[MACE-MPA-0 (machine-learned potential)] CSi3 (11-20) surface [No. 156], 5.1 Å film: surface energy = 1.02 J/m2
[DFT (PBEsol)] rock-salt lead monoselenide (001) surface [No. 225], 18.3 Å film: surface energy = 0.25 J/m2
[DFT (LDA)] ordered NiGe0.5Si0.5 (010) surface [No. 11], 6.8 Å film (remark: doubtful: it includes the strain energy of another functional's geometry): surface energy = 1.93 J/m2
[DFT (PBEsol)] cesium hexaiodozirconate (111) surface [No. 225], 6.7 Å film: surface energy = 0.05 J/m2
[MEAM (force field)] CoMn (110) surface [No. 221], 9.9 Å film: surface energy = 1.79 J/m2
[WC] HfN [P63/mmc], (10-10) surface, 10.9 Å film (remark: doubtful: it includes the strain energy of another functional's geometry): surface energy = 2.40 J/m2
[DFT (LDA)] NiAs-type nickel monotelluride (10-10) surface, 6.9 Å film (remark: doubtful: it includes the strain energy of another functional's geometry): surface energy = 0.75 J/m2
[optB86b-vdW] WPb2 (0001) surface [No. 180], 10.2 Å film (remark: doubtful: it includes the strain energy of another functional's geometry): surface energy = 0.77 J/m2
[DFT (PBE)] GaAl3PAs3 [R3m], (11-20) surface, 4.0 Å film: surface energy = 0.56 J/m2
[PET-MAD-S 1.6 (machine-learned potential)] ordered Ta0.5Nb0.5N (100) surface [No. 44], 4.4 Å film: surface energy = 3.35 J/m2
[DFT (PBE)] PdNi (10-11) surface [No. 166], 9.3 Å film: surface energy = 1.50 J/m2
[PBE+D3(BJ)+SOC] zinc-blende magnesium selenide (110) surface, 6.3 Å film (remark: doubtful: it includes the strain energy of another functional's geometry): surface energy = 0.66 J/m2
[DFT (PBEsol)] galena (PbS) [Fm-3m], (001) surface, 12.1 Å film (remark: doubtful: it includes the strain energy of another functional's geometry): surface energy = 0.21 J/m2
[PET-OMAD-S (machine-learned potential)] Sn2SeTe [R-3m], (11-20) surface, 4.4 Å film: surface energy = 0.25 J/m2
[DFT (r2SCAN)] LaRhGe3 (100) surface [No. 107], 6.7 Å film (remark: doubtful: it includes the strain energy of another functional's geometry): surface energy = 1.04 J/m2
[DFT (PBE)] H4FeO2Cl2 [C2/m], (110) surface, 17.3 Å film: surface energy = 0.09 J/m2